Computed values

a Si dangling bond (backed by three O) near the interface of SiO2 on Si(110), 4.3 Å into the amorphous SiO2 from interface 2, total charge 0, reaction: Si-H + H2O → Si-OH + H2 by r²SCAN + harmonic transition-state theory (remark: one path at one site in one model; may include a change elsewhere in the stack; the reactants have a lower arrangement; only H's modes are counted; no tunnelling; not checked against measurements) -> hydrogen-to-deuterium isotope effect on the forward reaction rate at 125 °C 4.7, hydrogen-to-deuterium isotope effect on the forward reaction rate at 400 °C 2.7